DFT results

monoclinic PdC4N2H6Br2 in P2_1/c was studied in HSE, where its calculated minimum vertical gap between the valence and conduction bands equals 3.62 eV and its calculated energy gap including spin-orbit interaction equals 3.55 eV.

Within HSE, SrAg2V4O12 in P4/nbm is found to have a calculated minimum vertical gap between the valence and conduction bands of 3.33 eV and a calculated energy gap including spin-orbit interaction of 3.30 eV.